Crystal	Case	Functional	Remark	E_seg^FS (interstitial site in bulk Cu → most stable site on either fracture surface, negative = bound) [eV]
H dopant at the fcc-Cu Σ27[1-10](115) STGB	1 solute atom per 1.00 nm²	r²SCAN	not checked against measurements	-0.79